Nb2WSe2S4 (Cm); r2SCAN meta-GGA (remark: doubtful: it includes the strain energy of another functional's geometry); energy of mixing ΔE_mix (reference states: Nb2WSe6 and Nb2WS6, both in space group C2/m) 4.121 meV atom⁻¹
WNb2Se4S2 (Cm, monoclinic); r2SCAN+D3(BJ) (remark: doubtful: the cell and its end members may not have kept one structure); energy of mixing ΔE_mix (reference states: Nb2WSe6 and Nb2WS6, both in space group C2/m) -7.679 meV atom⁻¹